Simulation summary

| crystal | symmetry | case | functional | remark | result | experiment |
|---|---|---|---|---|---|---|
| SrCaAg2AsP | P3m1 | 1 + 1 superlattice | GGA-PBEsol | - | arithmetic mean of the Voigt and Reuss shear moduli 35.80 GPa; Young's modulus E in the Hill approximation 90.02 GPa; maximum phonon frequency at Γ (simulation cell) 234.4 cm^-1; Poisson's ratio (Voigt–Reuss–Hill average) 0.257; longitudinal sound speed in the polycrystalline material 4.417 km/s; isotropic aggregate VS 2.525 km/s | - |
| ordered Cs0.5Rb0.5CuS0.5Se0.5 | Amm2, no. 38 | 1:1 superlattice | PET-MAD-S 1.6 (machine-learned potential) | - | mean atomic volume 33.7 Å^3/atom | - |
| ZrCd6 | Fm-3m, no. 225 | - | HSE | - | D(E) averaged from about 0.4 eV below to about 0.4 eV above EF 0.635 states/eV per atom | - |
| SrMg2SnGe | I4mm, no. 107 | 3:3 superlattice | r²SCAN | - | mean atomic volume 25.6 Å^3/atom | - |
| Mn2CoSn | F-43m | - | PBEsol+DMFT | - | largest screened d-shell local moment in the paramagnetic phase 3.102 μ_B; largest instantaneous d-electron local moment 3.351 μ_B | - |
| cubic perovskite KTaO3 | - | - | r²SCAN | doubtful: two programs disagree under PBEsol | energy at which optical absorption first reaches 10 per micrometre 3.417 eV; refractive index n (λ = 193 nm) 2.033; imaginary refractive index (193 nm) 1.614 | refractive index = 2.24 (cubic, single crystal, at 623 nm) |
| ScCu2Ag3 | Imm2, no. 44 | - | r²SCAN | - | formation energy -0.09 eV/atom | - |
| Y4O | C2/c, no. 15 | - | GGA-PBEsol | - | formation energy -1.16 eV/atom | - |